Within HSE, interstitial O near the interface of amorphous Al2O3 on amorphous InGaZnO4 (5.3 Å into the amorphous InGaZnO4 from interface 2, bonded to 1 Ga + 1 O + 1 Zn at charge +2, bonded to 1 Ga + 2 In at charge -2) (remark: one site in one model; this method missed its lab check) is found to have an effective correlation energy U (charge 0) of 0.80 eV.

In on Hf's site near the interface of amorphous HfO2 on amorphous InGaZn4O7 (0.7 Å into the amorphous HfO2 from interface 1, at a site bonded to 5 O) was studied in TASK (remark: one site in one model; the same calculation in HSE06 missed its lab check), where its effective correlation energy U (charge 0) equals 0.02 eV.

Within HISS, N on O's site in amorphous In-Ga oxide (In:Ga = 1:5) (at an O site originally bonded to Ga at 1.85 Å, Ga at 1.90 Å, Ga at 1.91 Å) (remark: a learned potential made the glass; not checked against measurements, and a related check on crystals missed; a single hole may be bound too weakly; one site in one model) is found to have an effective correlation energy U of -0.40 eV.

interstitial molecular O2 in amorphous Ga2O3 (at a site beside a void where it rests at charge 0 as a triplet O2 molecule, with O bonded to no metal, and O bonded to no metal) was studied in DD-PBE0 (remark: a learned potential made the glass; not checked against measurements, and a related check on crystals missed; one site in one model), where its effective correlation energy U equals -0.02 eV.